Computed values

## Hf(NEt2)4 adsorbed on α-cristobalite SiO2(101) with 2.4 OSiMe3 and 2.4 OH per nm², adsorbed without dissociation, 0.61/nm²
RPBE-D3//r2SCAN+rVV10 results
remark: not checked against measurements; one of several forms of this termination
E_ads (negative for stable adsorption): -0.85 eV

## CHF₃/Si(100)-(2×1)-H (one H bonded to each dimer atom), adsorbed without dissociation, 0.85/nm²
ωB97M-V//r2SCAN+rVV10 results
remark: not checked against measurements
E_ads (negative for stable adsorption): -0.22 eV